{"formula": "C2MnO6Sr", "sg": "R-3", "case": "(10-14) surface, O-terminated, with O and SrMnC2O2 beneath, from the bulk band edges", "xc": "DFT-HSE06", "electron affinity (EA) [eV]": 0.75}
{"formula": "HgTe4Zn3", "sg": "Pmn21", "case": "(100) surface, HgZnTe2-terminated, with Te beneath, from the bulk band edges", "xc": "DFT-HSE06", "electron affinity (EA) [eV]": 3.76}
{"formula": "double perovskite InIrO6Sr2", "case": "(010) surface, O-terminated, with O and SrO beneath, from the bulk band edges", "xc": "DFT-r2SCAN", "electron affinity (EA) [eV]": 4.85}
{"formula": "monoclinic AlNbO4", "sg": "C2/m", "case": "(100) surface, ending in O over Nb, from the bulk band edges", "xc": "DFT-HSE06", "electron affinity (EA) [eV]": 6.14}